DFT results

When Cl₆CrRb₃ [I4/mmm, tetragonal] is calculated with LDA+U, the largest spin moment on one atom is 3.084 μB.
We ran PBEsol+D3 on As₃GaIn₂ [I-4m2, tetragonal] and found that its energy of formation is -0.2 eV/atom.